Nb3Ta4V(110) surface (No. 123), slab: large | r²SCAN | adsorption energy of OH by r2SCAN -2.23 eV
Nb2Pt (No. 136) | r²SCAN | density 12.41 g/cm³ | energy above competing phases 4 meV/atom | cohesive energy 6.72 eV/atom | states at Fermi level 0.93 per eV per atom
body-centered cubic Ta, compare: structure | RPBE against the same structure relaxed again | energy in RPBE above the lower structure in its try's report 9 meV per atom
rutile GeO2 | HSE06 with spin-orbit coupling | excess of the least direct gap over the band gap by HSE06 with spin-orbit coupling 0.00 eV | narrowing of HSE06's band gap by spin-orbit coupling 0.00 eV
PbHf24Si7O64 (P-42m) | HSE06 | calculated band gap 4.79 eV
Cu2HgSnTe4 (No. 121) | HSE06 | calculated band gap 0.37 eV
CuC2O2N4H (No. 19) | r²SCAN+rVV10 | net magnetic moment 0.00 μB per atom
N8Sc3Zr4 (No. 12) | r²SCAN | density 5.45 g/cm³ | energy above competing phases 91 meV/atom | cohesive energy 6.78 eV/atom | states at Fermi level 0.11 per eV per atom